HSE run on Si-I, Au_Si–C_i pair, charge -2, spin 1/2, about Cs symmetry, nucleus: Si with 4 Si at 2.30 to 2.36 Å, 3.35 Å from the atom with the most spin, mean of 2 alike finished: net spin within the atom's Voronoi cell = 0.042 electrons, site-projected net spin of s character (PAW sphere) = 0.005 electrons, l = 1 component of the spin population in the atom's PAW sphere = 0.018 electrons
HSE06 (partly with r2SCAN force constants) + T-matrix run on MgO (Fm-3m), interstitial Fe, charge +1, 3 unpaired electrons (remark: not checked against measurements; the defect's scattering is probably a little low; a weak resonance can come from the cell's size; leaves out scattering by the defect's spin or reorientation; rough, as an atom is too loosely held to be harmonic) finished: resonance frequency for phonon scattering = 0.51 THz
optB88-vdW//rev-vdW-DF2 run on the reaction CHCHCHC* → CCHCHC* + H* on Si-terminated C49-TiSi2(021) (axes a < c < b) (remark: not checked against measurements) finished: reaction energy at infinite separation of the adsorbed species = 0.01 eV
DD-RSH-CAM run on β-Si3N4 (P63/m), B on Si's site (remark: this method missed its lab check on levels) finished: free-to-bound emission linewidth at 300 K (electron capture in charge state 0) = 0.76 eV
ωB97M-V without VV10//ωB97X-D3(BJ) run on gaseous In(OH)3, name: trihydroxoindium (remark: not checked against measurements) finished: rotationally averaged electronic polarisability in the static limit = 6.93 Å³
r²SCAN run on Ga dangling bond (backed by three N) with Ge in place of the Ga near the interface of Al2SiO5 on GaN(0001), depth 0.8 Å in the GaN, Ga-polar (0001) face against Al2SiO5, interface 1 (remark: one site in one model; the same calculation in HSE06 missed its lab check) finished: +2/+1 CTL relative to the GaN VBM = 0.50 eV, +1/0 CTL relative to the GaN VBM = 1.17 eV
r2SCAN+rVV10 on rescaled rev-vdW-DF2 geometries run on substitutional Hf at the Si site 4.4 Å below the Co/Si-terminated CoSi(100) surface (remark: the same calculation in rev-vdW-DF2 missed its lab check on pure metals; the slab may have a lower magnetic state; the clean slab may be magnetic) finished: energy to replace one silicon atom with hafnium using the elemental solids as reservoirs = 1.25 eV
optB88-vdW//rev-vdW-DF2 run on reaction Rh(acac)(CO)2(g) + 6 HCOOH(g) → Rh(s) + 13 CO(g) + 13/2 H2(g) + 3 H2O(g), acac: acetylacetonate (remark: this method missed its lab check, putting depositions too far uphill) finished: reaction energy without zero-point or thermal corrections = 13.43 eV, Gibbs reaction energy at 200 °C, all gases at 1 bar each = 0.89 eV, Gibbs reaction energy at 300 °C, all gases at 1 bar each = -1.29 eV, Gibbs reaction energy at 400 °C, all gases at 1 bar each = -3.46 eV
harmonic transition-state theory on r2SCAN+rVV10//rev-vdW-DF2 run on the reaction Mo((CH3)3CN)2(N(CH3)2)2* → Mo(CH3C(CH2)(CH3)N)((CH3)3CN)(N(CH3)2)2* + H* on Mo(110) precovered with 1.7 N(CH3)2 per nm², 1.75 nm² cell (remark: the same calculation in rev-vdW-DF2 missed its lab check on clean surfaces' barriers; may be too fast, as any rise to the separated fragments isn't counted) finished: log₁₀ of the forward rate constant kf (s⁻¹) at 200 °C = 8.5, log₁₀ of the forward rate constant kf (s⁻¹) at 300 °C = 9.2, log₁₀ of the forward rate constant kf (s⁻¹) at 400 °C = 9.8, log10 of the reactive sticking probability at 300 °C, assuming no blocking by the layer = 0.0
r²SCAN run on amorphous In-Zn-O with In:Zn = 2:1, O atom (bonded to 3 In; 2.72 Å from the defect) at an O vacancy holding one H (charge +1; as H on metal; the missing O was bonded to 3 In and 1 Zn; nearest metals Zn at 1.8 Å, In at 2.1 Å, In at 2.3 Å, In at 2.6 Å and In at 3.4 Å) (remark: such values missed their lab check; a learned potential made the glass) finished: ¹⁷O C_Q = -4.19 MHz, ηQ = 0.74
HSE06 on r2SCAN+rVV10 geometries run on Zr-doped polar orthorhombic HfO2 (Pca2₁) with Zr on 50% of cation sites, fully relaxed Hf16Zr16O64 supercell, one special quasi-random structure finished: computed electronic band gap (counting any defect levels) = 5.72 eV
HSE06 on r2SCAN geometries run on amorphous In-Ga-O with In:Ga = 2:1, In atom (bonded to 6 O; to 5 O without the defect; 3.48 Å from the defect) at an O vacancy (charge +2; the missing O was bonded to 1 In and 2 Ga; nearest metals Ga at 2.3 Å, Ga at 2.4 Å, In at 2.4 Å, Ga at 3.1 Å and Ga at 3.1 Å) (remark: such values missed their lab check, which had only other elements; a learned potential made the glass; the structure isn't a minimum in HSE06; includes a lasting rearrangement of the glass) finished: ¹¹⁵In C_Q = -207 MHz
HSE06 on r2SCAN geometries run on amorphous InGaZnO_x (In/Ga/Zn molar ratio 1/3/6), O atom (bonded to 1 Ga and 2 Zn; 2.92 Å from the defect) at an O vacancy (charge 0; the missing O was bonded to 1 Ga and 3 Zn; nearest metals Zn at 1.4 Å, Zn at 1.6 Å, Zn at 2.0 Å, Ga at 2.5 Å and Zn at 2.9 Å) (remark: such values missed their lab check; a learned potential made the glass) finished: ¹⁷O C_Q = 5.67 MHz
LDA on r2SCAN+rVV10 geometries run on short-circuited Ru(0001)/Hf0.5Zr0.5O2(111)/Ru(0001) capacitor with a polar Pca2_1 film, thickness: 6 cation planes, alloy: ordered, electrodes: hcp Ru strained to the film, model: abrupt single-domain, P reference: cubic fluorite, top interface: +1/2 N per outermost cation, P direction: top to bottom (remark: not checked against measurements) finished: out-of-plane electric field E_film (negative if opposed to the polarization P) = -0.5 MV/cm
binary-encounter-Bethe (BEB) theory on Hartree-Fock orbitals with an ωB97M-V threshold run on gaseous ZnEt(NEt2), name: (diethylamido)(ethyl)zinc (remark: not checked against measurements) finished: peak electron-impact total ionization cross section (TICS) = 21.5 Å², electron energy E_max at peak ionization cross section = 76 eV
r2SCAN+rVV10 run on F_ads on free-standing monolayer penta-PdS2 finished: equilibrium charge state at midgap = 0.00 e